DFT results

Compound; Symmetry; Theory; Remark; Result; expt.
Bi2SeS2; Pnma; HSE06 hybrid DFT; -; calculated minimum direct energy gap 1.46 eV; -
BC₄N₄Na; Fd3̄m; HSE06 hybrid DFT; -; "calculated minimum direct energy gap 8.27 eV; volumetric mass density 1.11 g/cc; decomposition energy (negative if stable) 427 meV atom⁻¹"; density = 1.15 g/cm³ (cubic, single crystal, calculated from X-ray cell)
CaFeLaMoO₆; Pc; r²SCANh; -; "calculated minimum direct energy gap 0.89 eV; volumetric mass density 5.90 g/cc; decomposition energy (negative if stable) 22 meV atom⁻¹"; -
Ge₂Te₃; P3̄1c; HSE06 hybrid DFT; -; "calculated minimum direct energy gap 1.48 eV; calculated E_gap with SO coupling 1.24 eV"; -
Dy₄S₄Te₃; C2/m; HSE06 hybrid DFT; 4f levels left out; calculated minimum direct energy gap 2.10 eV; -
In3PTe3; Pmn21; HSE06 hybrid DFT; -; calculated minimum direct energy gap 0.58 eV; -
Sc2GeSe4; Fd-3m; r²SCANh; -; "calculated minimum direct energy gap 1.42 eV; volumetric mass density 4.40 g/cc; decomposition energy (negative if stable) 92 meV atom⁻¹"; -
Ag2GaBS4; I-4; r²SCANh; -; "calculated minimum direct energy gap 2.95 eV; calculated E_gap with SO coupling 2.80 eV; volumetric mass density 4.70 g/cc; decomposition energy (negative if stable) 22 meV atom⁻¹"; -